SiO2-covered Si(001) (model #3), Si atom (bonded to 1 F at 1.59 Å, 1 O at 1.62 Å and 2 Si at 2.33 to 2.36 Å; bonded to the added F; 0.8 Å into the Si from the interface) at a Si dangling bond (backed by two Si and one O) with added F (charge 0; 0.2 Å into the Si from the interface) in a stack
functional: HSE06 ΔSCF
remark: atoms' shifts narrowly missed their lab check; one small model of the interface; the frozen core made Si's shifts 12% too large in test molecules
ΔE_B(Si 2p) relative to the same atom in the defect-free system: 1.04 eV